Computed values

Compound & Case & Theory & Remark & Result \\
\hline
bare Ag(111) & reaction CoCp(CO)2 → Co(C5H5)(CO)* + CO* (dissociative adsorption), 1.15 nm² cell & r2SCAN+rVV10 & this method missed its lab check on barriers & activation energy from the adsorbed state 0.71 eV; relative energy of the transition state (zero = separated reactants) -0.08 eV; ΔE‡_rev 0.12 eV; overall energy barrier (largest rise from any state to a later one) 0.71 eV \\
Si(100)-(2×1), with one NH2 and one H on each dimer, and every NH2 on the same side of the row & etch step (*Si)2(*SiH)Si(NH2) + HF(g) + HF(g) → (*Si)2SiF(NH2) + *SiH2 + HF(g) (HF breaking the Si-Si dimer bond, with a second HF as the proton's relay), 1.18 nm² cell & HSE06-D3(BJ)//r2SCAN+rVV10 with a ωB97M-V cluster correction & r2SCAN+rVV10 missed its lab check on barriers; a higher saddle may lie on the way; the relay never takes the proton & activation energy from the adsorbed state 2.08 eV; transition state energy E$_{TS}$ referenced to the free reactants 0.56 eV; E$_a$,rev (from an intermediate) 2.55 eV \\